Calculated properties

At the r²SCAN on HSE06 geometries level, Ca on Zr's site next to a vacancy of O in monoclinic ZrO2 [P21/c] (charge -1, spin 1/2, on the O site with 3 Zr at a mean 2.09 Å, about C1 symmetry, nucleus: Zr with 6 O at 2.05 to 2.27 Å, 3.48 Å from the atom with the most spin) (remark: hardly checked against measurements for such a metal; much of the isotropic part may be the PAW potential's error; the isotropic part is numerically unsure by about 3 MHz; the orbital term is left out, and may be large; the isotropic part lacks core polarization; in a test radical the isotropic part was over 25% off the all-electron value) shows a ⁹¹Zr isotropic hyperfine coupling constant of -47.9 MHz.

At the r²SCAN on HSE06 geometries level, the nitrogen–fluorine complex (NO–FO) in ZrSiO₄ [I4₁/amd] (charge +1, spin 1/2, about Cs symmetry, nucleus: Zr with 6 O at 2.05 to 2.25 Å, 1 N at 2.30 Å and 1 F at 2.34 Å, 2.3 Å from the atom with the most spin) (remark: the isotropic part is numerically unsure by about 3 MHz; the isotropic part lacks core polarization; in a test radical the isotropic part was over 25% off the all-electron value) shows a ⁹¹Zr isotropic hyperfine coupling constant of 8.96 MHz.

According to r²SCAN on HSE06 geometries, the tungsten–nitrogen complex (WHf–NO) in ordered Hf₀.₅Zr₀.₅O₂ [Pc] (polar orthorhombic phase, Hf and Zr in alternate (001) planes, charge -1, spin 1, on the O site with 2 Hf and 2 Zr at a mean 2.19 Å, about C1 symmetry, nucleus: Zr with 7 O at 2.04 to 2.25 Å, 3.44 Å from the atom with the most spin) (remark: hardly checked against measurements for such a metal; the isotropic part is numerically unsure by about 3 MHz; the isotropic part lacks core polarization; in a test radical the isotropic part was over 25% off the all-electron value) has a ⁹¹Zr isotropic hyperfine coupling constant of -5.32 MHz.